Computed values

tetragonal MgRb2GeS4 (I-42m, No. 121) / PBEsol / single-crystal elastic constant C13 9.17 GPa / single-crystal elastic constant C33 92.49 GPa / single-crystal elastic constant C44 10.45 GPa / polycrystalline Poisson's ratio ν (Hill average) 0.275 / polycrystalline P-wave velocity 3.726 km s⁻¹ / transverse sound velocity vt of the polycrystalline aggregate 2.077 km s⁻¹
Sn3MoSe8, nanosheet / v2-sregTM (remark: not the ground state) / DOS within ~0.2 eV of EF 0.289 states/eV per atom / DOS spin polarization near EF 36.81 % / maximum spin magnetic moment on a single atom 0.983 Bohr magnetons
orthorhombic IrBaO2 (Cmcm, No. 63), (010) biaxial strain, ε = +1% / r2SCAN / DOS within ~0.2 eV of EF 0.416 states/eV per atom / strain energy 1.849 meV/atom / average in-plane stress (tensile positive) 1.659 GPa
tetragonal SnAlAu2Ba (P4/nmm, No. 129), pressure: 0.5 GPa / r2SCAN / mean atomic volume 24.3 Å3/atom
monoclinic BiSc4TeSeS (P2/m, No. 10) / r2SCAN / mean atomic volume 22.4 Å3/atom
tetragonal HgCu2SiSe4 (I-42m, No. 121) / PBEsol (remark: without LO-TO splitting) / highest Γ-point phonon frequency 399 1/cm
monoclinic SrBaGeS4 (P2_1/m, No. 11), uniaxial strain ∥ [100]: -2.4% / HSE06 / theoretical Eg (direct) 3.767 eV / strain energy 2.012 meV/atom / σ (uniaxial, tension positive) -0.921 GPa
monoclinic Ag3Fe2NiIr (Cm, No. 8) / HSE06 / theoretical band gap 0.00 eV